Simulation summary

formula  space group  case  theory  remark  result
zinc-blende indium monoarsenide  -  boron interstitial, charge +1, no free-carrier scattering, 1e20 defects/cm³  r2SCAN + T-matrix and Boltzmann transport  this method missed its lab check on dopants that give free carriers; the defect's scattering is probably a little low; the host's gap nearly or wholly closes in this functional  mean phonon-defect scattering rate (0.5 THz) 0.31 ns⁻¹; mean phonon-defect scattering rate (1 THz) 56 ns⁻¹; mean phonon-defect scattering rate (1.5 THz) 48 ns⁻¹; mean phonon-defect scattering rate (2 THz) 44 ns⁻¹
α-quartz SiO2(10-10) with 7.6 vicinal silanols per nm²  -  N atom (in C2H8N, which has no bond to the surface; bonded to 2 H and 2 C; donating 2 H bonds to O) of reacted HNMe2 (turned into C2H8N (with H from the slab, with no bond to the surface)), coverage 0.76 per nm²  r2SCAN ΔSCF on r2SCAN+rVV10 geometries  its lab check passed, but had no case like this; other products may be lower  core-level N 1s binding energy (from the vacuum level of the adsorbate-free surface, calibrated to one measured line) 407.08 eV
F-43m InSb containing 4.5×10²⁰ cm⁻³ of Sn_Sb defects (3.12% of Sb sites)  -  periodic array of neutral dopants, at the undoped r2SCAN+rVV10 lattice, no spin-orbit coupling  HSE06 on r2SCAN geometries  this method missed its lab check  calculated change in the band gap (undoped host with as many holes in jellium) -0.012 eV; rise of the absorption edge (undoped host with as many holes in jellium) 0.392 eV; optical effective mass (undoped host with as many holes in jellium) 0.369 m_e; unscreened plasma energy (undoped host with as many holes in jellium) 1.30 eV
reaction RhCl(PF3)2* + B* → Rh(PF3)2* + BCl* on Rh(111) precovered with 23.5 B per nm²  -  1.57 nm² cell  rev-vdW-DF2  the layer has a lower arrangement that the search missed; the barrier may be far too high, as the path may not begin at the reactant's lowest pose; the surface itself rearranges; the layer rearranges into a higher form than its reference, and a lower one may exist; the search may have missed a lower arrangement of the layer  Rh-Cl distance in the transition state (breaking bond) 2.53 Å; Cl-B distance in the transition state (forming bond) 2.44 Å; magnitude of the transition state's imaginary frequency (rigid slab) 59 cm-1; net Bader charge on the adsorbate in the transition state 0.14 e; zero-point correction to the forward barrier -0.03 eV
pristine platinum (111) substrate  -  N atom (in C5H16NSi2; bonded to H and 2 Si, and to Pt of the surface) of reacted SiMe3(NHSiMe3) (split into C5H16NSi2 (on Pt) and CH3 (on Pt)), coverage 0.94 per nm²  RPBE ΔSCF on r2SCAN+rVV10 geometries  not checked against measurements; other products may be lower  core-level N 1s binding-energy shift (relative to N bonded to H and 2 Si in gaseous SiMe3(NHSiMe3), after adding the adsorbate-free surface's work function) 0.40 eV
Cl-terminated Si0.5Ge0.5(100)-(2×1) (one Cl per dimer atom)  -  surface Si atom (bonded to Si and 2 Ge, and to N of the adsorbate; 1.9 Å below the adsorbate-free surface's top heavy atom) beside reacted Hf(NMe2)4 (turned into C8H24ClHfN4 (with Cl from the slab, on Si)), coverage 0.82 per nm²  r2SCAN on r2SCAN+rVV10 geometries  one random arrangement of the alloy; other products may be lower  Bader charge of Si (ground state) 1.05 e
hafnium(IV) carbide  No. 225  rhodium interstitial  optB86b-vdW on r2SCAN geometries  not checked against measurements; it pushes an atom of C off its site  solution energy (against bulk Rh) 7.33 eV
SiH2I2* → SiH2I* + I* on Ni/Si-terminated NiSi(111) with 5.2 I per nm² already adsorbed  -  1.16 nm² cell  harmonic transition-state theory on r2SCAN+rVV10//rev-vdW-DF2  the same calculation in rev-vdW-DF2 missed its lab check on clean surfaces' barriers; it may split as it lands; the surface itself rearranges  log10 of the forward rate constant in s⁻¹ (200 °C) -5.8; log10 of the forward rate constant in s⁻¹ (300 °C) -2.7; log10 of the forward rate constant in s⁻¹ (400 °C) -0.5
pristine (0001) facet of Ru  -  ordered monolayer of the carboxylic acid C12H22O2 (R-COOH → RCOO* + ½ H2, R = undec-10-enyl)  r2SCAN+rVV10 on rev-vdW-DF2 geometries  not checked against measurements; a small difference, which magnifies errors  reaction energy per added molecule (on going from 3.97 to 4.54 per nm², negative if favourable) -3.0 eV; reaction energy per added molecule (on going from 4.54 to 5.29 per nm², negative if favourable) -1.5 eV
perovskite SrZrO3 with 2 K for Sr and 1 O vacancy in 8 formula units  -  lowest arrangement found, stress-free, space group Pm, pseudocubic axes a ≤ b ≤ c, single domain at 0 K and fixed strain  r2SCAN+rVV10 with PBEsol's Born charges and ε∞  this method missed its lab check; the cell is polar, so this may be a frozen ferroelectric's response  mean static permittivity 32.3; static permittivity along a 33.9; static permittivity along b 31.4; static permittivity along c 31.6
amorphous In-Zn oxide (In:Zn = 1:2)  -  Zn atom (bonded to 4 O; 3.81 Å from the defect) at an O vacancy (charge 0; the missing O was bonded to 1 In and 3 Zn; nearest metals Zn at 1.6 Å, In at 1.6 Å, Zn at 2.2 Å, Zn at 2.8 Å and In at 3.3 Å)  r²SCAN  not checked against measurements; a learned potential made the glass; it may ionize in a larger cell; with the core hole its sign may differ  initial-state Zn 1s binding-energy shift (relative to its element's mean in the defect-free film) -0.24 eV; initial-state Zn 1s binding-energy shift (relative to the same atom without the defect) 0.03 eV
gas-phase dissociative electron attachment e⁻ + SbH(tBu)2 → SbH(tBu) + tBu⁻  -  -  PBE0-D3(BJ)//ωB97X-D3(BJ)  not checked against measurements  thermochemical threshold energy at 0 K 2.14 eV
wurtzite aluminium nitride  No. 186  calcium on the aluminum site complexed with a vacancy on the nitrogen sublattice, charge 0, atom: Ca with 4 N at 2.20 to 2.89 Å, part of the defect  r2SCAN ΔSCF  such values missed their lab check, which had only other elements  core-level Ca 2p binding-energy shift (relative to Ca on Al's site at charge -1) 1.01 eV; initial-state part of the Ca 2p shift (relative to Ca on Al's site at charge -1) 1.25 eV; final-state (screening) part of the Ca 2p shift (relative to Ca on Al's site at charge -1) -0.24 eV
non-crystalline In–Ga–Zn oxide with [In]:[Ga]:[Zn] = 1:1:2  -  Zn atom (bonded to 4 O; 3.70 Å from the defect) at an O vacancy (charge 0; the missing O was bonded to 2 In, 1 Ga and 1 Zn; nearest metals Ga at 1.6 Å, In at 1.9 Å, Zn at 2.3 Å, In at 2.7 Å and Ga at 3.0 Å)  LAK on r2SCAN geometries  such values missed their lab check; a learned potential made the glass; includes a lasting rearrangement of the glass  quadrupole coupling C_Q of ⁶⁷Zn -15.4 MHz
OH-terminated amorphous InGaZnO4 (6.9 OH nm⁻²)  -  band of the O-H stretch of OH bonded to Ga and Ti (one mode per cell) at the reacting site after the step O-H* + TiCl4 → O-TiCl3* + HCl, 1.2 nm² cell  rev-vdW-DF2  one small patch, and a learned potential made the glass; the product may have lower forms  mean length of the stretching bonds 0.980 Å
overall reaction 5 Mo(CO)6(g) + 6 SiH3Cl(g) → Mo5Si3(s) + 3 SiCl2(g) + 30 CO(g) + 9 H2(g)  -  -  rev-vdW-DF2  this method missed its lab check, putting depositions too far uphill  electronic reaction energy 25.67 eV; reaction free energy with each gas at 1 bar (200 °C) 3.25 eV; reaction free energy with each gas at 1 bar (300 °C) -0.99 eV; reaction free energy with each gas at 1 bar (400 °C) -5.19 eV
bare A face of InP(111) reconstructed with 2×2 periodicity  -  neutral Al atom on In's site, 1.80 nm² cell  HSE06-D3(BJ)//r2SCAN+rVV10  r2SCAN+rVV10 missed its lab check  segregation energy from the fifth atomic layer to the top atomic layer (negative if favourable) 0.34 eV; segregation energy from the fifth atomic layer to the third atomic layer (negative if favourable) -0.04 eV
gas-phase reaction of SiH2(CH3)(N(CH3)2) and BH3 yielding SiH3N(CH3)2 and BH2CH3  -  -  PBE0-D3(BJ)//ωB97X-D3(BJ)  not checked against measurements  reaction enthalpy at 298 K -11.6 kJ/mol
pristine copper (111) substrate  -  C atom (in a molecule with no bond to the surface; bonded to 2 H, C and Si) of intact adsorbed Si(nPr)Cl3, coverage 1.14 per nm²  RPBE ΔSCF on r2SCAN+rVV10 geometries  not checked against measurements; at best metastable, as a reacted form is lower  core-level C 1s binding-energy shift (relative to C bonded to 2 H, C and Si in gaseous Si(nPr)Cl3, after adding the adsorbate-free surface's work function) -1.33 eV
(001)-oriented SrTiO3/LaScO3 perovskite superlattice  -  1 and 1 cation planes in turn, stress-free, space group Pc, pseudocubic axes a ≤ b, single domain at 0 K and fixed strain  DFT-LDA  the same calculation in r2SCAN+rVV10 missed its lab check; the cell is polar, so this may be a frozen ferroelectric's response; omits the quantum motion that keeps real SrTiO3 non-polar  lowest principal static permittivity 34.2; middle principal static permittivity 58.7; highest principal static permittivity 62.9
rearranged form of amorphous Al2O3 with OH  -  recoil ejection of Al from the surface, kick along the outward normal to the Al atom, which has 4 Al-O bonds to the surface and lies 3.04 Å below the highest atom, 1.11 nm² cell at 0 K  RPBE on r2SCAN geometries  not checked against measurements; a learned potential made the glass  frozen-atom removal energy (to take neutral Al far away with every atom frozen) 15.19 eV
LaAlO3 with an amorphous structure  -  reaction Al-O + H2 → Al-H + H-O of one molecule with one Al-O bond, at one 1.76 Å bond picked as typical, with the attacked Al bonded to 4 O, and the leaving O to 2 Al and 1 La at angles of 113° and 125° to the bond, with the molecule beside it, before it reacts  r2SCAN+rVV10  a learned potential made the glass; other bonds change too  distance from the attacked Al to the leaving O 1.77 Å; distance from the attacked Al to the molecule's attacking H 2.68 Å; distance from the molecule's attacking H to the transferred H 0.76 Å; distance from the leaving O to the transferred H 2.55 Å
monoclinic hafnium(IV) oxide  No. 14  tantalum on the hafnium site complexed with a nitrogen interstitial, charge 0, on the O site with 3 Hf at 2.04 to 2.14 Å, atom: Ta with 7 O at 1.99 to 2.30 Å and 1 N at 2.04 Å, part of the defect  r²SCAN  -  Bader charge of Ta (ground state) 2.86 e
gas-phase ligand exchange Cu(dmap)2 + Al(CH3)2Cl → Cu(dmap)Cl + Al(dmap)(CH3)2  -  dmap: 1-dimethylamino-2-propoxide  transition-state theory with Eckart tunneling on ωB97M-V//ωB97X-D3(BJ)  not checked against measurements; in ωB97M-V at 300 °C it's limited by collisions, so only an upper bound; overstated, as the saddle lies below the reactants; the pair may be trapped as a complex  log10 of the rate constant in cm³ molecule⁻¹ s⁻¹ (100 °C, high-pressure limit) -9.6; log10 of the rate constant in cm³ molecule⁻¹ s⁻¹ (200 °C, high-pressure limit) -9.5; log10 of the rate constant in cm³ molecule⁻¹ s⁻¹ (300 °C, high-pressure limit) -9.5; log10 of the rate constant in cm³ molecule⁻¹ s⁻¹ (400 °C, high-pressure limit) -9.7
ZnSnO3 with an amorphous structure  -  one Ne atom, at one cell's lowest site, centred 2.44 Å from the nearest atom of the undisturbed glass, closest contact Ne to O 2.53 Å, at rest  r2SCAN+rVV10  a learned potential made the glass; the energy may include a settling of the glass  harmonic wavenumber of the guest with the glass held still (highest mode) 240 cm-1; harmonic wavenumber of the guest with the glass held still (2nd highest mode) 190 cm-1; harmonic wavenumber of the guest with the glass held still (3rd highest mode) 150 cm-1
a CuInP2S6-type monolayer of CuInP2Se6  -  at +4% biaxial strain, relaxed from a polar start, dipole pointing up  GGA-PBEsol  the same calculation in r2SCAN+rVV10 missed its lab check  height of the mobile cation above the layer's middle 1.310 Å
rutile TiO2 with 2 Ti replaced by In and 2 interstitial hydrogen in a supercell of 8 formula units  -  lowest arrangement found, stress-free, space group Pm  HSE06 on r2SCAN+rVV10 geometries  not checked against measurements  calculated band gap 3.96 eV
B1 magnesium monoxide  -  carbon on the oxygen site, net spin 1 μB at charge +3 and 2 μB at charge +2, in a metastable form at charge +3  r²SCAN  it has rearranged away from the named sites; one charge is never the lowest (negative U); one vibration describes it poorly; from an extrapolated curve; such values missed their lab check  Huang Rhys factor (charge +3, from the geometry of charge +2) 54
the reaction Si3H8* → SiH3SiHSiH3* + H* on Si-terminated CoSi2(111) precovered with 3.6 CO per nm²  -  1.12 nm² cell  harmonic transition-state theory on r2SCAN+rVV10//rev-vdW-DF2  the same calculation in rev-vdW-DF2 missed its lab check on clean surfaces' barriers; an adsorbed state may be short-lived  log10 of the backward rate constant in s⁻¹ (300 °C, per site at unit coverages) 1.9
interstitial P in the W(100) subsurface  -  1.2 P atoms/nm², most stable site 2.15 to 4.3 Å deep  RPBE on rescaled rev-vdW-DF2 geometries  the same calculation in rev-vdW-DF2 missed its lab check on pure metals; metastable, as a structure with a displaced host atom lies over 1 eV lower  absorption energy (P taken from gaseous PH3 minus 3/2 H2, negative if exothermic) 4.98 eV; energy relative to P on the surface 8.01 eV
wurtzite Al0.67Sc0.33N(0001) film sandwiched between Ti-terminated TiN(111) electrodes under short-circuit conditions  -  8 cation planes thick, ordered alloy with zigzag chains of the rarer cation, rock-salt TiN strained to fit the film, single domain, with Mg in place of all the outermost cations at its top interface, polarized away from the top interface  PBEsol with a finer k-mesh on r2SCAN+rVV10 geometries  the same calculation in HSE06 missed its lab check; the electrode is strained by up to 5.6%  electron barrier (interface that the polarization points away from) 1.36 eV; electron barrier (interface that the polarization points toward) 1.45 eV; hole barrier (interface that the polarization points away from) 1.48 eV; hole barrier (interface that the polarization points toward) 1.39 eV
transition state of the gas-phase protolysis TaH3Cp2 + CH3OH → TaH3(CH3O)Cp + CpH  -  singlet path  ωB97X-D3(BJ)  -  Ta-C distance (breaking bond) 2.71 Å; Ta-C Mayer bond order (breaking bond) 0.57; H-O distance (breaking bond) 1.30 Å; H-O Mayer bond order (breaking bond) 0.33; Ta-O distance (forming bond) 2.01 Å; Ta-O Mayer bond order (forming bond) 0.72